Calculated properties

With DFT-r2SCAN, we obtain for TiMoCo2Si2 in Pmn21 a mean formation energy of a set of vacancies of 2.53 eV. Calculations on SbScY in #129 with r²SCAN+rVV10 yield a mean formation energy of a set of vacancies of 1.92 eV. With DFT-r2SCAN, we obtain for CoAl4 in Cmmm a mean formation energy of a set of vacancies of 1.31 eV. With DFT-r2SCAN, we obtain for Ge₃Ta₄W in #140 a mean formation energy of a set of vacancies of 1.40 eV. With DFT-r2SCAN, we obtain for Ca₄Si₃Zn in #44 a mean formation energy of a set of vacancies of 1.47 eV. Calculations on Al₂Ti₃W in #164 with DFT-r2SCAN yield a mean formation energy of a set of vacancies of 2.28 eV. With DFT-r2SCAN, we obtain for Al₂CoZr in #63 a mean formation energy of a set of vacancies of 2.06 eV. With DFT-r2SCAN, we obtain for LaNi₂Si₂ in #139 a mean formation energy of a set of vacancies of 1.70 eV.